Ga2Al3P3As2 in Imm2, #44 was studied in PET-OMAD-S (machine-learned potential), where its bulk modulus equals 75 GPa.
Within DFT (PBEsol), TiV2Ru in F-43m, #216 is found to have a volume of 13.5 Å³/atom.
WO3 in Pm-3m (+3.6% biaxial strain in the (111) plane, other dimensions held) was studied in mBJ, where its calculated band gap equals 1.58 eV. Measurements on unstrained WO3 (P21/c) find a band gap of 2.6 eV.
Within rev-vdW-DF2, BaIrGeO6 in P312, #149 (remark: not the ground state; doubtful) is found to have a volume of 14.8 Å³/atom.
ZrTiSb2 in R-3m was studied in PET-OMat-S (machine-learned potential), where its lowest optical phonon at the zone centre (negative if imaginary) equals 115.1 cm⁻¹.
Within r2SCAN meta-GGA, Hf8Ir2AgAu in I4/mmm is found to have a density of states within about 0.4 eV of the Fermi level of 0.534 states/eV per atom, a highest zone-centre vibration of the computed cell of 176.9 cm⁻¹ and an energy of mixing from Hf4IrAu and Hf4IrAg in the P4/mmm structure of -1.971 meV/atom.
SrIr2P2 in P3221, #154 was studied in HSE06 hybrid DFT, where its energy of formation equals -1.07 eV/atom.
TiTa2V3C3 in P3m1, #156 was studied in DFT (PBEsol), where its volume equals 12.0 Å³/atom.
antiperovskite Sc3InN in Pm-3m, #221 was studied in DFT-LDA, where its lowest optical phonon at the zone centre (negative if imaginary) equals 155.3 cm⁻¹.
Within r²SCAN+D3(BJ), BeZn3Te2S2 in C2, #5 is found to have a mean electron mass of 0.18 m_e.
TaAs2 in P6222, #180 (external pressure of 10 GPa) was studied in HSE06 hybrid DFT, where its density of states within about 0.2 eV of the Fermi level equals 0.402 states/eV per atom.
HgSnSe in Cmme, #67 was studied in r²SCAN+rVV10, where its energy of formation equals -0.28 eV/atom.
MnFe7N2 in I4/mmm, #139 was studied in DFT (PBEsol) (remark: not the ground state), where its energy of formation equals -0.10 eV/atom.
Within HSEsol, HfVI6 in C2/m (-0.75% biaxial strain in the (0001) plane) is found to have a largest spin moment on one atom of 2.697 μB.
β-GaS (uniaxial [11-20] strain of +1%) was studied in rVV10, where its energy relative to the unstrained cell equals 0.656 meV/atom and its uniaxial stress, positive in tension equals 0.936 GPa.
Within r2SCAN meta-GGA, β-Si3N4 (uniaxial [11-20] strain of -1.5%) is found to have a static permittivity of 7.7. When unstrained Si3N4 (β, P63/m) is measured, the static permittivity is 7.9 (ceramic, 298 K).